DFT results

- La2PdSn (Amm2): DFT (r2SCAN) DOS at the Fermi level (SOC included) 0.41 per eV per atom
- TiPdAuZn (F-43m): DFT (r2SCAN) DOS at the Fermi level (SOC included) 0.72 per eV per atom
- Ba3Au3In (C2/m): DFT (r2SCAN) DOS at the Fermi level (SOC included) 0.61 per eV per atom
- Y2ScIrGa3Ge2 (Amm2): DFT (r2SCAN) DOS at the Fermi level (SOC included) 0.24 per eV per atom
- Ca3IrSi3 (Cmcm): DFT (r2SCAN) DOS at the Fermi level (SOC included) 0.42 per eV per atom, E_coh (SOC) 4.49 eV per atom
- MgIrAgIn (F-43m): DFT (r2SCAN) DOS at the Fermi level (SOC included) 0.40 per eV per atom
- Pd8Ge2Te (C2/m): DFT (r2SCAN) DOS at the Fermi level (SOC included) 0.33 per eV per atom
- K2NpZr2S6 (C2/m): r²SCAN+rVV10 DOS at the Fermi level (SOC included) 0.39 per eV per atom
- Ca5Au2Sb (I4/mcm): DFT (r2SCAN) DOS at the Fermi level (SOC included) 0.54 per eV per atom
- Ca3Ir2Si3 (Cmcm): DFT (r2SCAN) DOS at the Fermi level (SOC included) 0.47 per eV per atom, E_coh (SOC) 4.89 eV per atom
- WNi5Cu2 (I4/mmm): DFT (r2SCAN) DOS at the Fermi level (SOC included) 0.84 per eV per atom, E_coh (SOC) 4.78 eV per atom
- Tl3ThNp2Te6 (C2/m): r²SCAN+rVV10 DOS at the Fermi level (SOC included) 0.36 per eV per atom
- SrMgIrO6 (P312): DFT (r2SCAN) DOS at the Fermi level (SOC included) 0.40 per eV per atom
- CsNa2Te2 (P2_1/m): r²SCAN+rVV10 DOS at the Fermi level (SOC included) 0.06 per eV per atom
- La2SbS (R-3m): r²SCAN+rVV10 DOS at the Fermi level (SOC included) 0.45 per eV per atom
- HfMn6Si6 (P6/mmm): DFT (r2SCAN) DOS at the Fermi level (SOC included) 0.21 per eV per atom, E_coh (SOC) 4.53 eV per atom
- CrSb2O2Se3 (I4/mmm): DFT (r2SCAN) DOS at the Fermi level (SOC included) 0.48 per eV per atom
- LaCuSn (F-43m): DFT (r2SCAN) DOS at the Fermi level (SOC included) 0.07 per eV per atom
- Ca5PtAu2 (Pbam): DFT (r2SCAN) DOS at the Fermi level (SOC included) 0.49 per eV per atom
- ScPt5Ge (P4/mmm): DFT (r2SCAN) DOS at the Fermi level (SOC included) 0.33 per eV per atom
- Ce4GePo3 (I4/mmm): r²SCAN+rVV10 DOS at the Fermi level (SOC included) 1.12 per eV per atom
- Sc2CuAuC (P4/mmm): DFT (r2SCAN) DOS at the Fermi level (SOC included) 0.51 per eV per atom
- ZnSn4Sb5 (R3m): r²SCAN+rVV10 DOS at the Fermi level (SOC included) 0.27 per eV per atom
- ordered Ba0.5Ca0.5AuGe (P-3m1): DFT (r2SCAN) DOS at the Fermi level (SOC included) 0.41 per eV per atom
- TiPt9In2 (P4/mmm): DFT (r2SCAN) DOS at the Fermi level (SOC included) 0.54 per eV per atom
- In4Sn (C2/m): DFT (r2SCAN) DOS at the Fermi level (SOC included) 0.43 per eV per atom
- LaI2 (I4/mmm): r²SCAN+rVV10 DOS at the Fermi level (SOC included) 0.38 per eV per atom
- AmSeS (P2_1/c): DFT (r2SCAN) DOS at the Fermi level (SOC included) 1.11 per eV per atom
- Ba3PAt2 (C2/m): r²SCAN+rVV10 DOS at the Fermi level (SOC included) 0.49 per eV per atom
- Lu5Re2C7 (Cmmm): DFT (r2SCAN) DOS at the Fermi level (SOC included) 0.19 per eV per atom
- Ba4PtGa3 (Pmm2): DFT (r2SCAN) DOS at the Fermi level (SOC included) 0.95 per eV per atom
- Ni5Ir4 (I4/mmm): DFT (r2SCAN) DOS at the Fermi level (SOC included) 1.27 per eV per atom, E_coh (SOC) 5.33 eV per atom